Calculated properties

| Crystal | Space group | Case | Functional | Remark | Result |
|---|---|---|---|---|---|
| C15 ThOs2 | - | - | r²SCAN | - | permittivity at 633 nm (ε1) -6.2; permittivity at 633 nm (ε2) 20 |
| Gd2WO6 | P2_12_12_1 | - | r²SCAN | - | field gradient Vzz (W) 14.3 ×10²¹ V/m²; field gradient's asymmetry (W) 0.63 |
| Nb6CrRu | I4/mmm | - | r²SCAN | - | interband ε2 (3 eV) 21; interband ε2 (5 eV) 18 |
| (NH4)4(HTeOF3)(HTeSO5F3)(SO4) | P1 | - | r²SCAN+rVV10 | - | bulk modulus 26 GPa |
| Cs3P7 | P4_1 | - | r²SCAN+rVV10 | - | mean Bader charge (Cs) 0.79 e; mean Bader charge (P) -0.34 e |
| RbCuAu2S2 | C2/m | - | r²SCAN+rVV10 | - | distance to the next valence band 0.37 eV |
| Heusler Ru2TiGa | Fm-3m | - | r²SCAN | - | elastic constant (C11) 342 GPa; elastic constant (C12) 177 GPa; elastic constant (C44) 111 GPa |
| Ti8CN2 | C2/m | - | r²SCAN | - | states at the Fermi level per eV per atom of its element (Ti 3d) 0.84; states at the Fermi level per eV per atom of its element (C 2p) 0.075; states at the Fermi level per eV per atom of its element (N 2p) 0.068 |
| VRh5Ir6 | Immm | - | r²SCAN | - | interband ε2 (3 eV) 19; interband ε2 (5 eV) 5.3 |
| Ti3VGa2 | P-3m1 | - | r²SCAN | - | volume 15.5 Å³/atom |
| AgCuVO4 | Pnma | - | r²SCAN | - | mean electron mass 29.00 m_e |
| RbLiThS3 | Cmcm | - | r²SCAN+rVV10 | - | energy of formation -1.95 eV/atom |
| Sr3Ag3Zn8 | Immm | - | r²SCAN | - | electrons per atom (filled shells, Ag 4d) 9.9; band centre from the Fermi level (filled shells, Ag 4d) -5.03 eV; electrons per atom (filled shells, Zn 3d) 10; band centre from the Fermi level (filled shells, Zn 3d) -7.44 eV |
| BiRe2O6 | C2/c | - | r²SCAN | - | mean Bader basin volume (Bi) 19.0 Å³; mean Bader basin volume (Re) 10.2 Å³; mean Bader basin volume (O) 11.7 Å³ |
| SbPS4 | P21/m | - | r²SCAN+rVV10 shifted to the HSE06 gap | - | refractive index at long wavelengths 2.80; electronic permittivity 7.86; refractive index at 589 nm 3.40; birefringence at long wavelengths 0.742; birefringence at 589 nm 1.655; onset of direct absorption at 1 per μm 2.23 eV |
| La2MnRh3Sn4 | P-4m2 | 119Sn Mössbauer spectrum | r²SCAN | - | mean isomer shift against CaSnO3 or SnO2 1.67 mm/s |
| Rb2SnAsH | P2_1/m | - | r²SCAN+rVV10 | - | nearest neighbours (Sn–H) 1.85 Å; nearest neighbours (Sn–As) 2.70 Å; nearest neighbours (Rb–H) 2.73 Å |
| Cs3SmP2S8 | P2_1/c | - | HSE06 | 4f levels left out | calculated least direct gap 3.24 eV |
| BaHfWN4 | P2_1/m | - | r²SCAN | - | electron mass (along b) 0.76 m_e; electron mass (at 7° from [10−1]) 2.1 m_e; electron mass (at 22° from [101]) 5.8 m_e |
| Ti5TaIr6 | Immm | - | r²SCAN | - | states at the Fermi level per eV per atom of its element (Ti 3d) 0.66; states at the Fermi level per eV per atom of its element (Ta 5d) 1.12; states at the Fermi level per eV per atom of its element (Ir 5d) 0.24 |
| NaLuPo2 | R-3m | - | r²SCAN+rVV10 | - | mean Bader basin volume (Na) 10.3 Å³; mean Bader basin volume (Lu) 16.8 Å³; mean Bader basin volume (Po) 51.1 Å³ |
| Na2NpO2F4 | C2/m | - | r²SCAN shifted to the HSE06 gap | - | onset of direct absorption at 1 per μm 4.82 eV; calculated onset above band gap 0.71 eV; onset of direct absorption at 10 per μm 6.39 eV; direct absorption at 589 nm 0.00 per μm; efficiency of an ideal solar cell 0.5 μm thick by direct absorption 0.0 % |
| Lu3Ru | Pnma | - | r²SCAN | - | nearest neighbours (Lu–Ru) 2.66 Å |
| Ca2Cu3 | Immm | - | r²SCAN | - | interband ε2 (3 eV) 6.6; interband ε2 (5 eV) 3.7 |